compound & space group & system & method & remark & ΔE_f [eV per atom] \\
\hline
ordered Hf2.5Ti0.5Si2 & P4/m & - & PET-MAD-S 1.6 (machine-learned potential) & - & -0.8 \\
Ir1 Ni1 Si1 & F-43m & - & DFT-r2SCAN & - & -0.6 \\
Mo2 Sn3 Te10 & C2/m & - & MACE-MPA-0 (machine-learned potential) & doubtful: it relaxed to a cell whose proportions differ from the given one's by over 8% & -0.1 \\
Al2 Ba1 Mg1 Si1 & Imm2 & - & PET-OMAD-S (machine-learned potential) & - & -0.3 \\
Ba1 Cd2 Cs2 Se4 & C2/m & - & DFT-r2SCAN & - & -1.4 \\
Cl6 Cs1 Mn1 V1 & P312 & - & r2SCAN+rVV10 & doubtful: it includes the strain energy of another functional's geometry & -1.8 \\
As1 C6 P2 Se3 Zr12 & P-62m & - & DFT-PBEsol & - & -1.2 \\
Ba1 Pt1 Si3 & I4mm & - & PET-OMAD-S (machine-learned potential) & - & -0.7 \\
Rh3 Sb1 Zn2 & P-3m1 & - & WC & doubtful: it includes the strain energy of another functional's geometry & -0.4 \\
Hf6 In5 Sb1 & Cmmm & - & DFT-PBEsol & - & -0.2 \\
HgMg2SeSTe & Cm & - & DFT (LDA) & doubtful: it includes the strain energy of another functional's geometry & -0.9 \\
B1 Se1 Ta1 & R-3m & sheet, 1L nanosheet & PET-OMAD-S (machine-learned potential) & doubtful: it includes the strain energy of another functional's geometry & -0.8 \\